Computed values

| Formula | Symmetry | Case | Theory | Remark | ΔEf [eV per atom] |
|---|---|---|---|---|---|
| SnNbS4 | C2/m | - | DFT (PBE) | doubtful: it includes the strain energy of another functional's geometry | -0.57 |
| cadmium metavanadate | C2/m | - | r2SCAN meta-GGA | - | -2.32 |
| Ti2SiGe | C2/m | - | DFT-LDA | - | -0.55 |
| Pt4SSe7 | Pm | - | r2SCAN+D3(BJ) | - | -0.45 |
| MoW3Se5STe2 | Pm | - | DFT (PBE) | doubtful: it includes the strain energy of another functional's geometry | -0.47 |
| TaSnS4 | P2/m | sheet, 1 layer | rev-vdW-DF2 | - | -0.73 |
| GeIn2Te4 | R3m | - | rev-vdW-DF2 | - | -0.21 |
| Ga11InLa2 | Cm | - | DFT (PBEsol) | - | -0.39 |
| scandium orthoaluminate | R3c | - | PW91 | doubtful: it includes the strain energy of another functional's geometry | -3.33 |
| LiAlSe2 | I-42d | - | DFT (PBEsol) | - | -1.05 |
| calcium pernitride | I4/mmm | - | PBE+D4 | doubtful: it includes the strain energy of another functional's geometry | -0.63 |
| MgCaSr2C4O12 | Pm | - | SevenNet-l3i5 (machine-learned potential) | - | -2.20 |